When tetragonal CuAlSe2(101) on tetragonal AgGaS2(101), fit 3 is calculated with r2SCAN+rVV10 with HSE06 band edges (remark: this method missed its lab check), the band offset VBM(film) − VBM(substrate) is 0.35 eV and the band offset CBM(film) − CBM(substrate) is 0.39 eV.
When tetragonal AgInSe2(110) on cubic InP(110) is calculated with r2SCAN+rVV10 with HSE06 band edges (remark: not checked against measurements), the band offset VBM(film) − VBM(substrate) is -0.03 eV and the band offset CBM(film) − CBM(substrate) is -0.53 eV.
We ran r2SCAN+rVV10 with HSE06 band edges on tetragonal ZnF2(110) on cubic CaF2(110) and found that its band offset VBM(film) − VBM(substrate) is 0.50 eV and its band offset CBM(film) − CBM(substrate) is -2.84 eV.
We ran r2SCAN+rVV10 with HSE06 band edges on rock-salt TbN(100) on rhombohedral Ga7Te10(01-12) (remark: 4f levels left out) and found that its band offset VBM(film) − VBM(substrate) is -0.51 eV and its band offset CBM(film) − CBM(substrate) is -1.26 eV.
We ran r2SCAN+rVV10 with HSE06 band edges on P-421m BaS3(001) on P2/c ScNbO4(010) and found that its band offset VBM(film) − VBM(substrate) is 2.21 eV and its band offset CBM(film) − CBM(substrate) is -0.47 eV.
When monoclinic Al2Ge2O7(100) on monoclinic Lu2SiO5(11-1) is calculated with r2SCAN+rVV10 with HSE06 band edges, the band offset VBM(film) − VBM(substrate) is -1.17 eV and the band offset CBM(film) − CBM(substrate) is -2.03 eV.
When cubic CdS(111)A on trigonal Ge2Sb2Te5(0001) is calculated with r2SCAN+rVV10 with HSE06 band edges, the band offset VBM(film) − VBM(substrate) is -0.80 eV and the band offset CBM(film) − CBM(substrate) is 0.98 eV.
We ran HSE06 on P-4m2 Ga2AsP(112) [zincblende (110)] on I-42d ZnSiAs2(110), fit 2 (remark: not checked against measurements) and found that its band offset VBM(film) − VBM(substrate) is -0.07 eV and its band offset CBM(film) − CBM(substrate) is 0.01 eV.
We ran r2SCAN+rVV10 with HSE06 band edges on tetragonal AgInS2(101) on tetragonal AgAlSe2(101) (remark: not checked against measurements) and found that its band offset VBM(film) − VBM(substrate) is -0.05 eV and its band offset CBM(film) − CBM(substrate) is -0.91 eV.
We ran r2SCAN+rVV10 with HSE06 band edges on Pnma TaVO5(100) on Fm-3m LiCl(100) and found that its band offset VBM(film) − VBM(substrate) is -2.02 eV and its band offset CBM(film) − CBM(substrate) is -6.41 eV.
We ran r2SCAN+rVV10 with HSE06 band edges on tetragonal SrCu2O2(100) on zinc-blende BeTe(110) and found that its band offset VBM(film) − VBM(substrate) is 0.44 eV and its band offset CBM(film) − CBM(substrate) is 1.15 eV.
When α-Bi2Ti4O11(100) on rhombohedral Bi2Te2S(0001) is calculated with r2SCAN+rVV10 with HSE06 band edges, the band offset VBM(film) − VBM(substrate) is -1.44 eV.
When orthorhombic BaAu2P4(011) on zircon-type ZrSiO4(100) is calculated with r2SCAN+rVV10 with HSE06 band edges, the band offset VBM(film) − VBM(substrate) is 3.77 eV and the band offset CBM(film) − CBM(substrate) is -1.95 eV.
We ran r2SCAN+rVV10 with HSE06 band edges on cubic CaF2(111) on cubic CeO2(111) and found that its band offset VBM(film) − VBM(substrate) is -2.48 eV and its band offset CBM(film) − CBM(substrate) is 3.53 eV.
We ran r2SCAN+rVV10 with HSE06 band edges on cubic ZnAl2O4(100) on tetragonal Cu2ZnGeSe4(001) and found that its band offset VBM(film) − VBM(substrate) is -3.19 eV and its band offset CBM(film) − CBM(substrate) is 2.05 eV.
When tetragonal AgAlS2(110) on tetragonal ZnSiAs2(110), fit 2 is calculated with r2SCAN+rVV10 (remark: this method missed its lab check), the band offset VBM(film) − VBM(substrate) is -1.05 eV and the band offset CBM(film) − CBM(substrate) is 0.14 eV.
When orthorhombic MgSiN2(010) on tetragonal Si3Ge(112) [diamond structure (110)] is calculated with r2SCAN+rVV10 with HSE06 band edges, the band offset VBM(film) − VBM(substrate) is -2.69 eV and the band offset CBM(film) − CBM(substrate) is 2.08 eV.
We ran r2SCAN+rVV10 with HSE06 band edges on P-4m2 AlGaAs2(100) [zincblende (110)] on Fm-3m HfO2(110) and found that its band offset VBM(film) − VBM(substrate) is 3.65 eV and its band offset CBM(film) − CBM(substrate) is -0.03 eV.
When cubic GaP(100) on tetragonal ZnGeP2(100), fit 3 is calculated with r2SCAN+rVV10 (remark: not checked against measurements), the band offset VBM(film) − VBM(substrate) is -0.14 eV and the band offset CBM(film) − CBM(substrate) is 0.24 eV.
When rhombohedral MnTiO3(01-12) on tetragonal ZnGeP2(100) is calculated with r2SCAN+rVV10 with HSE06 band edges, the band offset VBM(film) − VBM(substrate) is -1.37 eV and the band offset CBM(film) − CBM(substrate) is 0.12 eV.
We ran r2SCAN+rVV10 with HSE06 band edges on ferroelectric orthorhombic HfO2(210) on trigonal GeO2(10-10) and found that its band offset VBM(film) − VBM(substrate) is 0.70 eV and its band offset CBM(film) − CBM(substrate) is 1.31 eV.
When P63mc InN(0001)A on P42/nmc ZrO2(101) is calculated with r2SCAN+rVV10 with HSE06 band edges, the band offset VBM(film) − VBM(substrate) is 2.10 eV and the band offset CBM(film) − CBM(substrate) is -2.91 eV.
When orthorhombic Ba2ZnBi2(010) on cubic KHgF3(100) is calculated with r2SCAN+rVV10 with HSE06 band edges, the band offset VBM(film) − VBM(substrate) is 2.67 eV and the band offset CBM(film) − CBM(substrate) is 0.54 eV.
We ran HSE06 on chalcopyrite MgGeP2(110) on tetragonal AgGaSe2(110), fit 2 (remark: this method missed its lab check) and found that its band offset VBM(film) − VBM(substrate) is -0.04 eV and its band offset CBM(film) − CBM(substrate) is 0.65 eV.
We ran r2SCAN+rVV10 with HSE06 band edges on wurtz-stannite Cu2MgSiS4(110) on orthorhombic ScAlN2(100) [wurtzite (11-20)] and found that its band offset VBM(film) − VBM(substrate) is 2.13 eV and its band offset CBM(film) − CBM(substrate) is 1.02 eV.
When cubic CuBr(100) on tetragonal Ga2AsP(001) [zincblende (100)], fit 4 is calculated with HSE06 (remark: not checked against measurements), the band offset VBM(film) − VBM(substrate) is 0.35 eV and the band offset CBM(film) − CBM(substrate) is 0.76 eV.
When cubic CdS(100) on tetragonal MgSiAs2(001), fit 2 is calculated with HSE06 (remark: not checked against measurements), the band offset VBM(film) − VBM(substrate) is -0.93 eV and the band offset CBM(film) − CBM(substrate) is -0.58 eV.
We ran r2SCAN+rVV10 with HSE06 band edges on PbFCl-type NdOCl(001) on zinc-blende ZnTe(100) (remark: 4f levels left out) and found that its band offset VBM(film) − VBM(substrate) is -3.11 eV and its band offset CBM(film) − CBM(substrate) is 0.79 eV.
When tetragonal ZnSnAs2(100) on tetragonal AlInAs2(001) [zincblende (100)], fit 3 is calculated with r2SCAN+rVV10 with HSE06 band edges (remark: not checked against measurements), the band offset VBM(film) − VBM(substrate) is 0.38 eV and the band offset CBM(film) − CBM(substrate) is -0.38 eV.
When cubic GaN(110) on α-CdP2(100) is calculated with r2SCAN+rVV10 with HSE06 band edges, the band offset VBM(film) − VBM(substrate) is -1.05 eV and the band offset CBM(film) − CBM(substrate) is -0.16 eV.
When tetragonal BaWO4(001) on orthorhombic LaYO3(100) is calculated with r2SCAN+rVV10 with HSE06 band edges, the band offset VBM(film) − VBM(substrate) is -1.43 eV and the band offset CBM(film) − CBM(substrate) is -1.57 eV.
We ran HSE06 on tetragonal InGaAs2(001) [zincblende (100)] on tetragonal MgSiAs2(001), fit 2 (remark: not checked against measurements) and found that its band offset VBM(film) − VBM(substrate) is 0.44 eV and its band offset CBM(film) − CBM(substrate) is -0.72 eV.